In₂ZrF₆ (#12), (010) face, 7.7 Å slab; HSE06; calculated minimum direct energy gap 4.479 eV
Rb₂LiCrI₆ (#164), (10-10) face, 20.5 Å slab; LDA; total magnetic moment per atom 0.3 μ_B/atom
Co₃Si (#194), Pd incorporated on the Si sublattice, 1 out of 6; r2SCAN (remark: doubtful: the cells may be in different spin or electronic states, so their differences needn't come from the stated change); a-axis lattice constant 4.959 Å; unit-cell parameter c 4.077 Å; average of the 12 shortest interatomic distances from the doping site 2.516 Å; change in average atomic volume 7.189 %
alpha-Li₂O, Sn incorporated on the Li sublattice, 1 out of 16; HSE06; average of the 4 shortest interatomic distances from the doping site 2.352 Å; change in average atomic volume 18.11 %
ordered Mg₀.₅Zn₀.₅S (#31), (110) face, 10.1 Å slab; r2SCAN; ionization energy 6.4 eV
Ni12AlSi3 (P4/mmm); r2SCAN; a-axis lattice constant 3.478 Å; unit-cell parameter c 13.92 Å
Bi₄Sb₂SeTe₈ (#156), neutral missing Te atom (site 2 of 8), supercell of 45 atoms; DSH; calculated max. energy gap near EF 0.605 eV; calculated HOMO-LUMO energy gap ΔEHL 0.605 eV
Cr₂ZrS₄ (#12), (001) face, 5.4 Å slab; BEEF-vdW (remark: doubtful: it includes the strain energy of another functional's geometry); surface energy per unit area 0.4 J/m²
ZnInNO (Pmc21), neutral In vacancy, 32-atom cell; r2SCAN; cell spin magnetic moment 2.989 Bohr magnetons; largest local magnetic moment (spin contribution) 0.773 Bohr magnetons
BaSrCaLaTe₄ (#10); r2SCAN+SOC; E_f -1.9 eV per atom
TiWSi₄ (#12); r2SCAN; density of states within about 0.4 eV of the Fermi energy 0.394 states/eV per atom
Ca₂AuCuP₂ (#187); r2SCAN; density of states within about 0.4 eV of the Fermi energy 0.224 states/eV per atom